Hg4Al (Immm) was studied in PBEsol, where its mass per unit volume equals 12.60 g cm⁻³, its nearest-neighbor distance averaged over all atoms equals 3.076 angstrom, its lattice parameter a equals 3.233 angstrom, its lattice constant b equals 4.199 angstrom, its cell parameter along the c axis equals 16.10 angstrom and its ⟨d⟩ from the Hg site to its 12 NNs equals 3.153 angstrom.
MoAs (P4/nmm) was studied in HISS, where its min. optical phonon freq. at Γ (imag. as negative) equals 139.6 cm⁻¹.
ordered Sr0.5Ba0.5S0.5Se0.5 (R3m) was studied in PET-OMat-S (machine-learned potential), where its cell volume per atom equals 32.4 Å3/atom.
Cu2MnSnTeSe3 (Cm) was studied in r2SCAN (remark: without LO-TO splitting), where its highest-frequency Γ mode without LO–TO splitting equals 222 cm⁻¹.
Within r2SCAN, Ag5In (P2/m) is found to have a Γ-point frequency of the computational cell's topmost phonon branch of 160.0 cm⁻¹.
Within WC, WRuNi2 (I-4m2) is found to have a cell volume per atom of 12.5 Å3/atom.
Zr8Fe3Ni (P422) was studied in r2SCAN, where its cell volume per atom equals 18.6 Å3/atom.
Within r2SCAN, NaTlS (P3m1) is found to have a cell volume per atom of 27.3 Å3/atom.
CaMgScWO6 (Cm) was studied in PBEsol, where its min. optical phonon freq. at Γ (imag. as negative) equals 120.7 cm⁻¹.
Within HSE06, La3In2 (I4/mmm) is found to have a calculated E_gap of 0.00 eV.
Within PBEsol, NbV2Al (I4/mmm) is found to have an incompressibility of 161 GPa.
NbTiC2 (Pmmn) was studied in PET-OMAD-S (machine-learned potential), where its enthalpy of formation equals -0.82 eV per atom.
Within PET-OMat-S (machine-learned potential), ZnGaSbS (Cm) is found to have a Γ-point frequency of the computational cell's topmost phonon branch of 290.2 cm⁻¹.
Within r2SCAN, ordered Ba0.5Sr1.5ZnAsSb (Pm) is found to have a Γ-point frequency of the computational cell's topmost phonon branch of 260.7 cm⁻¹ and a mixing enthalpy with respect to P21/m Ba2ZnAsSb and P21/m Sr2ZnAsSb of 6.193 meV/atom.
Ta3Cu (P4/mmm) was studied in PET-OMat-S (machine-learned potential), where its min. optical phonon freq. at Γ (imag. as negative) equals 96.66 cm⁻¹.
Within PBEsol, CaAu2Ge2 (I4/mmm) is found to have a min. optical phonon freq. at Γ (imag. as negative) of -27.29 cm⁻¹.
Within PET-OMAD-S (machine-learned potential), Li3AlP2 (Ibam) (remark: without LO-TO splitting) is found to have a highest-frequency Γ mode without LO–TO splitting of 515 cm⁻¹.
Within MS1, ordered TiS1.25Te0.75 (P3m1) (+2.4% uniaxial strain along [11-20]) is found to have a DOS near E_F (about ±0.4 eV) of 0.448 states/eV per atom.
Within PET-MAD-S 1.6 (machine-learned potential), ordered Ba4GeAs0.5P0.5 (I4/mmm) is found to have a G_VRH of 12.19 GPa, an isotropic Young's modulus in the Voigt–Reuss–Hill (VRH) scheme of 31.77 GPa, a Γ-point frequency of the computational cell's topmost phonon branch of 167.4 cm⁻¹, a mixing enthalpy with respect to P4/mmm Ba4GeP and P4/mmm Ba4GeAs of 0.652 meV/atom, an isotropic Poisson ratio (VRH) of 0.303 and an aggregate compressional wave velocity V_P of 3.074 km/s.
PtAgCu (P3m1) was studied in PBEsol, where its cell volume per atom equals 14.4 Å3/atom.
Sc3Ni2Zn (P4/mmm) (-1.2% biaxial strain in the (100) plane) was studied in PBEsol, where its cell parameter along the c axis equals 9.449 angstrom, its mass per unit volume equals 5.519 g cm⁻³, its nearest-neighbor distance averaged over all atoms equals 2.719 angstrom, its distance from zinc to the closest atom in its first coordination shell equals 2.830 angstrom, its longest Zn–X distance (X = first-shell neighbor) equals 3.218 angstrom and its strain perpendicular to the (100) plane equals 1.174 %.
ordered Hf0.5Ti2.5MoGa2 (C2/m) (+2.4% biaxial strain in the (001) plane, other dimensions held) was studied in PBEsol (remark: without LO-TO splitting), where its highest-frequency Γ mode without LO–TO splitting equals 280 cm⁻¹.
Within r2SCAN, TiRuAl2 (F-43m) is found to have a harmonic average of the effective mass of holes over crystal directions of 0.593 m0, a G_VRH of 62.84 GPa, an isotropic Young's modulus in the Voigt–Reuss–Hill (VRH) scheme of 168.4 GPa, an elastic stiffness constant C11 of 203.1 GPa and an elastic stiffness constant C12 of 161.0 GPa.
SNF (P-421c) (at 1 GPa) was studied in PET-MAD-S 1.6+D3(BJ) (machine-learned potential) (remark: without LO-TO splitting), where its highest-frequency Γ mode without LO–TO splitting equals 1154 cm⁻¹.
LiLa2AuO2Se2 (P-4m2) (+2.4% biaxial strain in the (001) plane) was studied in r2SCAN (remark: without LO-TO splitting), where its highest-frequency Γ mode without LO–TO splitting equals 422 cm⁻¹.
Ba2PbSiSe6 (C2) was studied in HSEsol, where its calculated E_gap equals 1.11 eV.
CoMo3 (Immm) was studied in HSE06, where its cell volume per atom equals 14.7 Å3/atom.
Within PBEsol, CdAg5 (F-43m) is found to have a mass per unit volume of 9.835 g cm⁻³, a nearest-neighbor distance averaged over all atoms of 2.843 angstrom, a lattice parameter a of 7.607 angstrom and a ⟨d⟩ from the Cd site to its 16 NNs of 3.189 angstrom.
Within PBEsol, YZnGa3 (I4mm) is found to have an electron-phonon resistivity at 300 K of 25.4 μΩ-cm.
ordered Cd0.75Zn0.25Se0.25Te0.75 (Cm) was studied in PBEsol, where its incompressibility equals 45 GPa.
Within r2SCAN, Mg2PbSe4 (I-42m) is found to have a cell volume per atom of 29.5 Å3/atom.
La4O (Pm-3m) (-0.8% biaxial strain in the (110) plane) was studied in TM, where its DOS near E_F (about ±0.2 eV) equals 1.084 states/eV per atom, its strain energy equals 1.442 meV/atom and its mean biaxial stress (tension positive) equals -0.892 GPa.